DFT results

ScInAl2N4 (Ama2) by DFT (PBEsol) => formation energy -1.1 eV atom⁻¹
Ga2Sc5N7 (C2/m) by DFT (PBEsol) => formation energy -1.5 eV atom⁻¹
ordered Sn0.125Ge0.875 (P3m1) by DFT (PBEsol) => formation energy 0.0 eV atom⁻¹
Pt3Fe2Ni (Pmm2) by DFT (PBE) (remark: doubtful: it includes the strain energy of another functional's geometry) => formation energy -0.2 eV atom⁻¹
AgW (Cmmm) by DFT (PBEsol) => formation energy 0.6 eV atom⁻¹
Sr3ZnNb2O9 (P-3m1) by MACE-MPA-0+D3(BJ) (machine-learned potential) => formation energy -2.9 eV atom⁻¹
Ca2HfZrO6 (P4/mmm) by SevenNet-l3i5+D3(BJ) (machine-learned potential) => formation energy -3.2 eV atom⁻¹
BaGe4 (I4/mmm) by DFT (PBE) => formation energy -0.3 eV atom⁻¹
ordered W0.75Mo0.25Te2 (Pm) by rev-vdW-DF2 (remark: doubtful: it includes the strain energy of another functional's geometry) => formation energy 0.0 eV atom⁻¹
InNi2Sb (Fm-3m) by DFT (PBEsol) => formation energy 0.0 eV atom⁻¹
ordered Mg0.25Zn0.75O (Cm), 46% unlike-species pairs, Cm ordering by SevenNet-0 (machine-learned potential) => formation energy -1.8 eV atom⁻¹
BAl3N4 (P3m1) by PET-MAD-S 1.6 (machine-learned potential) => formation energy -1.3 eV atom⁻¹
CrYB2 (P6_3/mmc) by DFT (PBE) => formation energy -0.2 eV atom⁻¹
InTaScC (P3m1), 17% unlike-species pairs, P3m1 ordering by DFT (PBEsol) => formation energy -0.6 eV atom⁻¹
AuNiIn (P63/mmc) by revPBE (remark: doubtful: it includes the strain energy of another functional's geometry) => formation energy 0.0 eV atom⁻¹
Ca4SbB3O10 (Cm) by PBE+D3 => formation energy -2.7 eV atom⁻¹
Cs2LiAgCl4 (P4mm) by DFT (PBEsol) => formation energy -1.6 eV atom⁻¹
Hg3Pb5S4Se4 (R3m) by PET-OMat-S (machine-learned potential) => formation energy -0.3 eV atom⁻¹
Ta2ZrC3 (P2/m) by r2SCAN meta-GGA => formation energy -0.9 eV atom⁻¹
GeBiSbTe4 (I-4m2) by vdW-DF-cx => formation energy 0.0 eV atom⁻¹
ordered Hf0.25Zr0.75Si (Pmmn) by DFT (PBEsol) => formation energy -0.6 eV atom⁻¹
In3GaSe3S (P3m1) by PET-OMat-S+D3(BJ) (machine-learned potential) => formation energy -0.5 eV atom⁻¹
In3Sc2Y3N8 (Cm) by r²SCAN+rVV10 => formation energy -1.3 eV atom⁻¹
ordered Sn2.5Ge0.5C2 (Imm2) by r2SCAN meta-GGA => formation energy 0.7 eV atom⁻¹
ordered Zr0.75Ti0.25Se2 (P-43m) by DFT (PBE) (remark: doubtful: it includes the strain energy of another functional's geometry) => formation energy -1.0 eV atom⁻¹
PtNi3GeSi3 (Pm) by SCAN (remark: doubtful: it includes the strain energy of another functional's geometry) => formation energy -0.5 eV atom⁻¹
Ga7Fe2La3 (Cmmm) by DFT (PBE) => formation energy -0.4 eV atom⁻¹
TiWO5 (Amm2) by DFT (PBE) => formation energy -2.5 eV atom⁻¹
TaSi3C4 (P3m1) by DFT-LDA => formation energy -0.1 eV atom⁻¹
ordered Ge0.75Si0.25 (P-3m1) by PET-OMat-S (machine-learned potential) => formation energy 0.0 eV atom⁻¹
GaSc2YN4 (P4/mmm) by r2SCAN meta-GGA => formation energy -1.6 eV atom⁻¹
Sc3B5As8 (Pm) by PET-MAD-S 1.6 (machine-learned potential) => formation energy -0.2 eV atom⁻¹